Simulation summary

| Compound | Symmetry | System | Theory | Result |
|---|---|---|---|---|
| CrSb2 | Fdd2 | (010) in-plane biaxial strain of +3%, no out-of-plane cell relaxation | PBE | mean NN distance 2.756 angstrom; shortest Sb nearest-neighbour distance 2.756 angstrom; distance from antimony to the furthest atom in its first coordination sphere 2.937 angstrom |
| InSe | - | sheet, under an in-plane biaxial strain of +1.5% | PBEsol | mean NN distance 2.655 angstrom; thickness between the outermost atoms 5.280 angstrom; shortest In nearest-neighbour distance 2.655 angstrom; distance from indium to the furthest atom in its first coordination sphere 2.777 angstrom |
| Pb3Ti2SnO9 | P4mm | (001) in-plane biaxial strain of -2.4%, no out-of-plane cell relaxation | r2SCAN | mean NN distance 2.035 angstrom; shortest Ti nearest-neighbour distance 1.800 angstrom; distance from titanium to the furthest atom in its first coordination sphere 2.252 angstrom |
| In4Te2SeS | P3m1 | (0001) in-plane biaxial strain of +1.5%, no out-of-plane cell relaxation | PBE+D3(BJ) | mean NN distance 2.733 angstrom; shortest Se nearest-neighbour distance 2.696 angstrom; distance from selenium to the furthest atom in its first coordination sphere 2.696 angstrom |
| As3In2GaSe6Te3 | - | sheet, at the lattice parameters of Sb3In2GaSe6Te3 | PBEsol | mean NN distance 2.705 angstrom; thickness between the outermost atoms 6.204 angstrom; average nearest-neighbor distance at the 6-coordinate As site 2.808 angstrom |
| H12CuGeN2O6 | P-1 | at the lattice parameters of H12CuSnN2O6 | r2SCAN+D3(BJ) | mean NN distance 1.082 angstrom; average nearest-neighbor distance at the 6-coordinate Ge site 1.914 angstrom |
| TiCrC2 | R-3m | (0001) in-plane biaxial strain of +1.6%, no out-of-plane cell relaxation | PBEsol | mean NN distance 2.079 angstrom; shortest Ti nearest-neighbour distance 2.136 angstrom; distance from titanium to the furthest atom in its first coordination sphere 2.136 angstrom |
| Ge3Si3N8 | C2 | -4.5% uniaxial deformation along [001], cell otherwise fixed | PBEsol | mean NN distance 1.746 angstrom; shortest N nearest-neighbour distance 1.713 angstrom; distance from nitrogen to the furthest atom in its first coordination sphere 1.850 angstrom |
| CoNiSi4 | P4/mmm | +2% biaxial strain in the (001) plane, other dimensions held | PBEsol | mean NN distance 2.332 angstrom; shortest Co nearest-neighbour distance 2.328 angstrom; distance from cobalt to the furthest atom in its first coordination sphere 2.328 angstrom |
| defect chalcopyrite ZnGa2Se4 | - | [110]–[001] shear strain: +1.5% | PBEsol | mean NN distance 2.433 angstrom; shortest Ga nearest-neighbour distance 2.428 angstrom; distance from gallium to the furthest atom in its first coordination sphere 2.441 angstrom |
| Cd4S2SeTe | P3m1 | [0001]–[1-100] shear strain: +1.2% | PBEsol | mean NN distance 2.577 angstrom; shortest Se nearest-neighbour distance 2.628 angstrom; distance from selenium to the furthest atom in its first coordination sphere 2.645 angstrom |
| Ru4PbSi3 | R3 | on the lattice of Ru4GeSi3 | PBEsol | mean NN distance 2.394 angstrom; average nearest-neighbor distance at the 13-coordinate Pb site 2.758 angstrom |
| Y2AuAlTe5 | P3m1 | +2.4% biaxial strain in the (10-10) plane, other dimensions held | rev-vdW-DF2 | mean NN distance 2.882 angstrom; shortest Y nearest-neighbour distance 2.954 angstrom; distance from yttrium to the furthest atom in its first coordination sphere 3.250 angstrom |
| Fe5Co3Pt2 | P4/mmm | on the lattice of Fe5Co3Ni2 | LDA | mean NN distance 2.339 angstrom; average nearest-neighbor distance at the 14-coordinate Pt site 2.633 angstrom |
| Ni2GeSi | Pmn21 | at the lattice parameters of Pd2GeSi | PBEsol | mean NN distance 2.411 angstrom; average nearest-neighbor distance at the 10-coordinate Ni site 2.691 angstrom |
| one-dimensional long-period superstructure PdCu3 | P4/mmm | [001]–[100] shear strain: +3.6% | PBEsol | mean NN distance 2.533 angstrom; shortest Cu nearest-neighbour distance 2.523 angstrom; distance from copper to the furthest atom in its first coordination sphere 2.638 angstrom |
| ZnO | - | sheet | PBE | mean NN distance 2.020 angstrom; thickness between the outermost atoms 0.001 angstrom; lattice parameter a 2.856 angstrom; average nearest-neighbor distance at the 4-coordinate Zn site 2.020 angstrom |
| VFeCl6 | - | sheet | PBEsol | mean NN distance 2.336 angstrom; thickness between the outermost atoms 2.702 angstrom; lattice parameter a 5.986 angstrom; average nearest-neighbor distance at the 6-coordinate V site 2.329 angstrom |
| FeCoPt2 | Cmmm | [001]–[010] shear strain: +4.5% | r2SCAN | mean NN distance 2.621 angstrom; shortest Fe nearest-neighbour distance 2.627 angstrom; distance from iron to the furthest atom in its first coordination sphere 2.743 angstrom |
| ZrSnP2Cl2 | - | sheet | r2SCAN | mean NN distance 2.453 angstrom; thickness between the outermost atoms 3.215 angstrom; lattice parameter a 3.820 angstrom; b 6.688 angstrom; average nearest-neighbor distance at the 6-coordinate Sn site 3.011 angstrom |
| Y3AlN4 | P3m1 | at the lattice parameters of In3AlN4 | PBEsol | mean NN distance 2.033 angstrom; average nearest-neighbor distance at the 4-coordinate Y site 2.146 angstrom |
| MgAg | R-3m | -4.5% biaxial strain in the (0001) plane, other dimensions held | LDA | mean NN distance 2.792 angstrom; shortest Ag nearest-neighbour distance 2.792 angstrom; distance from silver to the furthest atom in its first coordination sphere 2.848 angstrom |
| RuCo2TiSi8 | P4/mmm | at the lattice parameters of RuCo2NiSi8 | PBEsol | mean NN distance 2.285 angstrom; average nearest-neighbor distance at the 8-coordinate Ti site 2.448 angstrom |
| MnP-type FeP | - | [100]–[001] shear strain: +1.5% | PBEsol | mean NN distance 2.208 angstrom; shortest P nearest-neighbour distance 2.193 angstrom; distance from phosphorus to the furthest atom in its first coordination sphere 2.580 angstrom |